Calculated properties

Task: estimate the HSE06 on r²SCAN geometries result for a Zn atom (bonded to 4 O; 3.47 Å from the defect) at an O vacancy (charge 0; the missing O was bonded to 1 Ga and 2 Zn; nearest metals Zn at 1.5 Å, Ga at 1.7 Å, Zn at 1.9 Å, Zn at 3.2 Å and Zn at 3.5 Å) in amorphous InGaZnO4 generated with a cooling rate of 3 K/ps (remark: such values missed their lab check; a learned potential made the glass).
Answer: nuclear quadrupole coupling constant C_Q of ⁶⁷Zn 27.2 MHz